Compound & Symmetry & System & Method & Remark & Compression modulus [GPa] \\
\hline
HgCdMgSe$_{3}$ & C222$_{1}$, orthorhombic & on the lattice of MgCdHgS3 & DFT-PBEsol & - & 49 \\
NbHf$_{2}$Sb & Ama2, orthorhombic & - & PET-OMAD-S (machine-learned potential) & - & 125 \\
ZnRu$_{3}$Nb$_{8}$ & P4/mmm, tetragonal & - & DFT-r2SCAN & - & 207 \\
Cd$_{3}$MgS$_{3}$Se & Fmm2, orthorhombic & - & MACE-MPA-0 (machine-learned potential) & - & 68 \\
MnMgSi & P4/nmm, tetragonal & - & DFT-r2SCAN & - & 76 \\
WGaScO$_{6}$ & P$\bar{3}$1c, trigonal & - & DFT-r2SCAN & - & 184 \\
MoW$_{2}$NbS$_{8}$ & P3m1, trigonal & - & r²SCAN+rVV10 & - & 58 \\
Al$_{2}$Co$_{3}$W & P4/mmm, tetragonal & - & EAM (force field) & doubtful: it relaxed to a cell whose proportions differ from the given one's by over 8% & 122 \\